crystal & symmetry & functional & DOS within ~0.4 eV of E$_F$ [states/eV per atom] & ΔH$_{mix}$ relative to YTiGe (P4/nmm) and YTiSi (P4/nmm) [meV per atom] \\
\hline
Y$_4$Ti$_4$SiGe$_3$ & No. 107 & vdW-DF3-opt1 & 1.072 & -0.193 \\